monoclinic Nb₃CaO₈ in Cm by r²SCAN => rms displacement along one axis at 298 K (Ca) 0.080 Å, rms displacement along one axis at 298 K (Nb) 0.070 Å, rms displacement along one axis at 298 K (O) 0.101 Å
monoclinic SnAg₂SrSe₂S₂ in C2 by r²SCAN+rVV10 => rms displacement along one axis at 298 K (Ag) 0.164 Å, rms displacement along one axis at 298 K (Sr) 0.139 Å, rms displacement along one axis at 298 K (Sn) 0.108 Å, rms displacement along one axis at 298 K (Se) 0.121 Å, rms displacement along one axis at 298 K (S) 0.126 Å
tetragonal VFeSe₂ in P4̄m2 by r²SCAN+rVV10 => rms displacement along one axis at 298 K (Fe) 0.099 Å, rms displacement along one axis at 298 K (V) 0.096 Å, rms displacement along one axis at 298 K (Se) 0.103 Å
rhombohedral ZrP₂Se₆ in R3 by r²SCAN+rVV10 => rms displacement along one axis at 298 K (Zr) 0.110 Å, rms displacement along one axis at 298 K (P) 0.105 Å, rms displacement along one axis at 298 K (Se) 0.124 Å
tetragonal CuAgPS₄ in I4̄ by r²SCAN => rms displacement along one axis at 298 K (Ag) 0.176 Å, rms displacement along one axis at 298 K (Cu) 0.134 Å, rms displacement along one axis at 298 K (P) 0.109 Å, rms displacement along one axis at 298 K (S) 0.133 Å
rhombohedral Pd₃Se₂ in R32 by r²SCAN => rms displacement along one axis at 298 K (Pd) 0.088 Å, rms displacement along one axis at 298 K (Se) 0.083 Å
triclinic Ag₂BaGeTe₃Se in P1 by r²SCAN+rVV10 => rms displacement along one axis at 298 K (Ag) 0.258 Å, rms displacement along one axis at 298 K (Ba) 0.136 Å, rms displacement along one axis at 298 K (Ge) 0.119 Å, rms displacement along one axis at 298 K (Te) 0.136 Å, rms displacement along one axis at 298 K (Se) 0.139 Å
TeS in P212121 by r²SCAN+rVV10 => rms displacement along one axis at 298 K (Te) 0.175 Å, rms displacement along one axis at 298 K (S) 0.194 Å
tetragonal Cu₂SrSiS₄ in I4̄2m by r²SCAN => rms displacement along one axis at 298 K (Sr) 0.114 Å, rms displacement along one axis at 298 K (Cu) 0.144 Å, rms displacement along one axis at 298 K (Si) 0.088 Å, rms displacement along one axis at 298 K (S) 0.102 Å
tetragonal AlCuGeS₄ in I4̄ by r²SCAN => rms displacement along one axis at 298 K (Cu) 0.119 Å, rms displacement along one axis at 298 K (Al) 0.091 Å, rms displacement along one axis at 298 K (Ge) 0.088 Å, rms displacement along one axis at 298 K (S) 0.095 Å
FeNbF6 in P-1 by r²SCAN+U => rms displacement along one axis at 298 K (Fe) 0.108 Å, rms displacement along one axis at 298 K (Nb) 0.099 Å, rms displacement along one axis at 298 K (F) 0.145 Å
CaP2N4 in Cc by r²SCAN => rms displacement along one axis at 298 K (Ca) 0.090 Å, rms displacement along one axis at 298 K (P) 0.058 Å, rms displacement along one axis at 298 K (N) 0.074 Å